Computed values

## orthorhombic La2CoSn [Pnma]
hybrid DFT (HSE06) results
remark: doubtful: it includes the strain energy of another functional's geometry
formation energy: -0.52 eV/atom

## BeHgCuS3 [Imm2]
rSCAN results
remark: doubtful: it includes the strain energy of another functional's geometry
formation energy: -0.50 eV/atom

## orthorhombic MgLi4P2 [Cmmm]
rev-vdW-DF2 results
formation energy: -0.36 eV/atom

## tetragonal Ag4ZrTe4 [I-42m]
PET-OMat-S (machine-learned potential) results
formation energy: -0.37 eV/atom

## Ge2S2SeTe [Pm]
r2SCAN+D3(BJ) results
formation energy: -0.15 eV/atom

## GaVO4 [Cmmm]
RPA@r2SCAN results
formation energy: -2.12 eV/atom

## Zr2TiS6 [P-31m]
DFT-LDA results
remark: doubtful: it includes the strain energy of another functional's geometry
formation energy: -1.59 eV/atom

## Ge9Si [I-4]
LAK results
remark: doubtful: it includes the strain energy of another functional's geometry
formation energy: 0.02 eV/atom

## hexagonal Sr3Sb2P [P-62m]
DFT-LDA results
remark: doubtful: it includes the strain energy of another functional's geometry
formation energy: -1.07 eV/atom

## cubic Ti2Pt6B [Fm-3m]
DFT (PBEsol) results
formation energy: -0.59 eV/atom

## monoclinic Sn2Ge3C [Cm]
DFT (PBEsol) results
formation energy: 0.34 eV/atom

## tetragonal Sr3Y2Cu2O5Se2 [I4/mmm]
SevenNet-l3i5 (machine-learned potential) results
formation energy: -2.27 eV/atom